aqueous Si-Sn scission with HF as the etching species (SiF₃-SnH₃ cluster for SiGeSn), 3 further explicit waters, etchant at 1 mol/L, associative path | PBE0-D3(BJ)/SMD//B3LYP-D4 (remark: this method missed its lab check) | Gibbs free energy of the product complex relative to the separated reactants at 25 °C: -66.5 kJ mol⁻¹